ScPtAg (I4mm) by PET-OMat-S (machine-learned potential) => Voigt–Reuss–Hill shear modulus 35.63 GPa, E_VRH 96.16 GPa, stiffness matrix element C11 132.6 GPa, stiffness matrix element C12 111.8 GPa, stiffness matrix element C13 80.81 GPa, stiffness matrix element C33 148.3 GPa
L12 TaCo3 by PBEsol+DMFT => largest screened d-shell local moment in the paramagnetic phase 0.220 μ_B, largest equal-time local magnetic moment of any d shell 1.439 μ_B, mass enhancement m*/m 1.478
tetragonal K2Ti2F4Br3Cl (I4mm) by SevenNet-0 (machine-learned potential) => volume 23.2 Å³/atom
rhombohedral intermetallic La4Mg3Ga (R-3m), at 1 GPa by DFT (r2SCAN) => (V − V0)/V0 -2.522 %
V4InSiC2 (P-6m2) by DFT (r2SCAN) => calculated bandgap 0.00 eV
rhombohedral strontium bismuth selenide Sr3Bi2Se6 (R-3m), -0.5% uniaxial strain along [1-100] by HISS => calculated bandgap 1.47 eV
tetragonal molybdenum ruthenium silicide MoRu3Si2 (P4/mmm) by hybrid DFT (HSE06) => density of states within about 0.2 eV of the Fermi energy 0.273 states/eV per atom
Co3Pd (Immm) by GAM => density of states within about 0.4 eV of the Fermi energy 1.164 states/eV per atom, spin polarisation near the Fermi level -77.63 %, highest spin moment of any atom 1.990 μ_B